Compound; Space group; Theory; Remark; Total magnetic moment per atom [Bohr magnetons per atom]
CaFe2B2; I4/mmm, #139; r2SCAN meta-GGA; -; 0.42
Hf3N2; P-3m1, #164; r2SCAN+rVV10; -; 0.00
HgAu2S2; P21; r2SCAN+rVV10; -; 0.00
Cs2Ba2V3F12; R-3m, #166; r2SCAN+U; the magnetic order is undecided; 0.16
K3TaS4; I-43m, #217; HSE06 hybrid DFT; -; 0.00
iron(II) oxide; Amm2, #38; r2SCAN+U; -; 0.00
CsRbVO3; Amm2, #38; r2SCAN+U; the magnetic order is undecided; 0.17
CsK2BeCl5; I4/mcm; r2SCAN+rVV10; -; 0.00
EuIr2P2; P3221, #154; r2SCAN meta-GGA; -; 0.00
FeGe2S5; Ccc2, #37; r2SCAN meta-GGA; -; 0.00
TiMnBN; Cmcm, #63; r2SCAN meta-GGA; -; 0.00
Ag2FeO2; P-3m1, #164; r2SCAN meta-GGA; -; 0.00
Rb2ReN3; Cmcm, #63; DFT (PBE); -; 0.00
YAgGe; P63mc, #186; DFT (PBE); -; 0.00
Au4I5Br; P1, #1; r2SCAN+rVV10; -; 0.00
manganese(III) sulfide; R-3c, #167; r2SCAN meta-GGA; -; 1.60
MgSiO3; Cmme; r2SCAN meta-GGA; -; 0.00
RbNb3O2N4; P-1, #2; r2SCAN+rVV10; -; 0.00
Ti3VC2Sb2; P3m1, #156; r2SCAN meta-GGA; -; 0.00
potassium tetraperoxotantalate; I-42m, #121; r2SCAN meta-GGA; -; 0.00
LiCr2VO7; P1; r2SCAN+U; -; 0.36
Sc2IrAl3; P63/mmc, #194; r2SCAN meta-GGA; -; 0.00
NaPd2P; R-3m, #166; r2SCAN meta-GGA; -; 0.00
Co4RhO5(OH)5; P21, #4; r2SCAN+U+rVV10; -; 0.00